Calculated properties

With PBE0, we obtain for S on O's site next to W on Hf's site in monoclinic HfO2 (P21/c) (remark: S_O–W_Hf(+8) may not be converged; the host may rearrange around S_O–W_Hf(+8); the host may rearrange around S_O(+6); S_O(+6) may not be converged; a level of S_O–W_Hf may be missing) a binding energy for (S$_{O}$-W$_{Hf}$)$^{8+}$ from S$_{O}^{6+}$ + W$_{Hf}^{2+}$ (positive = bound) of -2.04 eV. Calculations on the (100) surface plane of Sb$_{2}$S$_{3}$ (antimony trisulfide) (C2/m) (S-terminated, with SbS beneath, from the bulk band edges) with HSE06 yield an ionisation energy of 5.71 eV. Calculations on Au migration by the interstitial mechanism in ZrO2 (monoclinic, charge +3) with r2SCAN (remark: this method missed its lab check) yield a migration barrier in the (1 0 0) plane of 3.72 eV. Calculations on HgGa$_{2}$I$_{2}$ (R$\bar{3}$m) with r²SCAN+rVV10 yield a monolayer electron affinity of 3.88 eV, a layer thickness d (between outermost atomic centres) of 6.17 Å, a layer strain upon isolation from the bulk of -0.3 %, a d$_{interlayer}$ (bulk) of 9.45 Å and a shortest distance between atoms in adjacent layers of 4.19 Å. Calculations on the (001) surface of YAu3 (Pmmn) (ending in 2 Au over YAu) with r2SCAN yield a vacuum work function of 4.29 eV. Calculations on interstitial Ge in SnGeO4 (I41md) with r²SCAN with HSE06 band edges (remark: further charges may be stable) yield a ZPL for capture of a valence-band hole (initial charge state +2) of 1.69 eV, a Franck-Condon shift d$_{FC}$ for capture of a hole by a center of charge +2 of 1.20 eV, an average vibrational quantum for hole capture by a center of charge +2 of 63 meV, a S (Huang–Rhys, lower bound) for h⁺ capture at q = +2 of 19.1 and a classical hole capture barrier from the configuration coordinate diagram (initial charge +2) of 0.05 eV. Calculations on the (011) surface plane of MoPt2-type VPt$_{2}$ (Pt-terminated, with V beneath) with r2SCAN yield a vacuum work function of 5.22 eV. Calculations on the point defect H$_{i}$ in CdZnS$_{2}$ (Pmc2$_{1}$) with DD-RSH-CAM yield a (+/-) thermodynamic transition level above the valence band edge of 2.54 eV and a (+/-) thermodynamic transition level below the conduction band edge of 0.71 eV.